Within DFT (PBEsol), P at the Σ13 (510)[001] STGB in fcc Cu (one solute atom per 0.98 nm²) (remark: the same calculation in r2SCAN missed its lab check) is found to have a segregation energy at the preferred site with respect to the substitutional position in bulk Cu (negative = exothermic) of -0.74 eV.